{"compound": "atomic B adsorbed on Si-terminated NiSi2(111)", "method": "rev-vdW-DF2", "q_Bader(ads) [e]": -0.91, "change in work function due to adsorption of one adsorbate per 1.15 nm² [eV]": 0.23, "largest harmonic frequency of the adsorbed species [1/cm]": 503}
{"compound": "a-InGaZnO4 model prepared by cooling at 3 K/ps", "system": "O atom (bonded to 2 In and 2 Ga at 1.91 to 2.42 Å), quenched sample no. 3, free of defects", "method": "LAK on r2SCAN geometries", "remark": "such values missed their lab check; a learned potential made the glass", "¹⁷O NMR quadrupolar coupling parameter C_Q [MHz]": -3.91}
{"compound": "(323) twin boundary in θ-CuAl2", "method": "r2SCAN", "remark": "not checked against measurements; may include another fault beside the boundary", "grain boundary energy [J/m2]": 0.395, "area-normalised excess volume [Å]": -0.02}
{"compound": "Si-substituted Pca2₁ HfO2, 3.12% of cation sites", "system": "zero external stress, single Hf31SiO64 SQS cell, concerted ferroelectric switching by O migration across the cation layers via Pbcm", "method": "r2SCAN", "remark": "not checked against measurements", "switching barrier Eb [meV per formula unit]": 192.7, "reaction energy of polarization switching, E_final − E_initial, without dopant rearrangement [meV per formula unit]": 0.1, "Ps = ΔP/2 along the c axis [μC cm⁻²]": 74.9}
{"compound": "amorphous Si3N4, surface groups: 4.3 NH2/nm² + 4.3 NH/nm²", "system": "reaction N-H* + HfCl4 → N-HfCl3* + HCl at a full inhibitor layer of benzotriazole (bound by benzotriazole + NH2* → C6H4N3* + NH3; 3.4 per nm²), less one molecule per cell,, slab cell with a surface area of 1.16 nm²", "method": "HSE06-D3(BJ)//r2SCAN+rVV10", "remark": "not checked against measurements; its edge-sharing tetrahedra may be unusually reactive; one patch of a glass that a learned potential made; the slab has a lower form", "energy of the separated products relative to the separated reactants [eV]": 0.09}
{"compound": "HfO2 with the monoclinic P21/c structure, Cr acceptors on 12.5% of the cation sublattice, O-site vacancies (3.12%) providing charge compensation", "system": "fully relaxed Hf28Cr4O62 supercell, one special quasi-random structure", "method": "r2SCAN", "remark": "not checked against measurements", "average high-frequency dielectric constant ε∞": 4.62}
{"compound": "dissociation step *CH3OH → *CH3 + *OH on F/Mo(110) with 10.7 F atoms per nm² already on the surface", "system": "lateral cell area: 1.12 nm²", "method": "harmonic transition-state theory on optB88-vdW//rev-vdW-DF2", "remark": "the same calculation in rev-vdW-DF2 missed its lab check on clean surfaces' barriers; the layer rearranges into a lower form than its reference; the layer has a lower arrangement that the search missed; counts from the reactant's rearranged layer; the top may be too high, as its layer is in a higher form than the reactant's", "log10 of the rate constant of the forward reaction in s⁻¹ at 200 °C": 2.9, "log10 of the rate constant of the forward reaction in s⁻¹ at 300 °C": 4.9, "log10 of the rate constant of the forward reaction in s⁻¹ at 400 °C": 6.4}
{"compound": "hydrogenated amorphous silicon carbonitride (SiCN:H) with 39% H (modelled as Si36N22C28H54)", "system": "reaction Si-H + CH3OH → Si-OCH3 + H2 of one molecule with one Si-H bond, at one 1.49 Å bond picked as typical, with the attacked Si bonded to 1 H, 2 N and 1 C, and the leaving H to 1 Si", "method": "r2SCAN+rVV10", "remark": "this method missed its lab check on reaction energies; the glass is a bond-switching model", "Gibbs free energy of reaction at 25 °C with the byproduct released to the gas phase and each gas at 1 bar [eV]": -0.98, "Gibbs free energy of reaction at 400 °C with the byproduct released to the gas phase and each gas at 1 bar [eV]": -0.78, "Gibbs free energy of reaction at 900 °C with the byproduct released to the gas phase and each gas at 1 bar [eV]": -0.58}
{"compound": "wurtzite ZnO", "space_group": "P63mc", "system": "Sb on Zn's site, charge +3, no free-carrier scattering, 1e20 defects/cm³, averaged over directions", "method": "HSE06 (partly with r2SCAN force constants) + T-matrix and Boltzmann transport", "remark": "the same calculation in r2SCAN missed its lab check on dopants that give free carriers; the defect's scattering is probably a little low; the change in the bonds probably reaches beyond the atoms calculated", "drop in κ_lat at room temperature [%]": 49, "additional thermal resistivity at room temperature [m K/kW]": 18}
{"compound": "amorphous In-Ga-Zn-O (In:Ga:Zn = 1:2:1)", "system": "O atom (neighbours Zn at 1.91 Å (which has 4 O), Ga at 1.94 Å (4 O), Zn at 2.14 Å (5 O), In at 2.15 Å (6 O); 3.27 Å from the defect) at an O vacancy holding two H (charge +1; as H2; the missing O was bonded to 1 In, 1 Ga and 1 Zn; nearest metals Ga at 2.0 Å, Zn at 2.0 Å, In at 2.9 Å, Ga at 3.1 Å and Ga at 3.2 Å)", "method": "LAK on r2SCAN geometries", "remark": "not checked against measurements; a learned potential made the glass; this form is never the stable one in HSE06", "isotropic hyperfine interaction constant of the ¹⁷O nucleus [MHz]": -29.1, "¹⁷O hyperfine coupling Axx (smallest-magnitude principal value) [MHz]": -21.0, "principal ¹⁷O hyperfine coupling constant of intermediate magnitude [MHz]": -21.1, "¹⁷O hyperfine principal value (largest in magnitude) [MHz]": -45.1}
{"compound": "Pt5P2", "space_group": "C2/c, monoclinic", "system": "r2SCAN-relaxed structure, b < c < a", "method": "r2SCAN + Boltzmann transport with a constant mean free path", "remark": "this method missed its lab check; the bands' parts of the mean Hall coefficient nearly cancel, so unequal scattering could change even its sign", "effective carrier density derived from the magnitude of the averaged Hall coefficient at 295 K [×10²² cm⁻³]": 10.4, "μH(295 K) per nm of mean free path [cm2/V·s]": 0.338}
{"compound": "Al2Ca", "space_group": "Fd-3m, cubic", "system": "Ca_{Al}", "method": "PBEsol + defect scattering theory", "remark": "not checked against measurements", "specific residual resistivity (dilute limit) [μΩ cm per at.%]": 16.6}
{"compound": "RhSi", "space_group": "Pnma, orthorhombic", "system": "off-center H on the Rh site", "method": "r2SCAN", "remark": "not checked against measurements", "formation energy relative to the most stable H site in the extreme Rh-rich limit, where a native defect has zero formation energy [eV]": 3.84, "formation energy relative to the most stable H site in the extreme Si-rich limit, where a native defect has zero formation energy [eV]": 0.13, "defect formation energy relative to the lowest-energy H site, with chemical potentials halfway between their extremes [eV]": 1.68}
{"compound": "IrCl(CO)3···SiCl2 reactant complex on the gas-phase insertion pathway to Ir(SiCl3)(CO)3", "system": "2S+1 = 1", "method": "PW6B95-D3(BJ)//ωB97X-D3(BJ)", "remark": "not checked against measurements", "enthalpy minus the summed enthalpies of the isolated reactants, all at 298 K [kJ/mol]": -84.7}
{"compound": "VSi2", "space_group": "P6222", "method": "r2SCAN", "remark": "not checked against measurements", "bulk ballistic G/A along [0001] (T = 300 K) [×10¹⁵ S/m²]": 0.403}
{"compound": "RuAl", "space_group": "Pm-3m, cubic", "system": "(401) surface plane, unreconstructed, vicinal to Al-ended (100), lowest-energy edge termination in PBEsol at midway chemical potentials, whose least coordinated atom is Al with 6 neighbours, with 0.5 more Al atoms per period than the crystal and its terraces would have", "method": "LDA on rescaled PBEsol geometries", "remark": "not checked against measurements", "E_vac − EF [eV]": 3.81}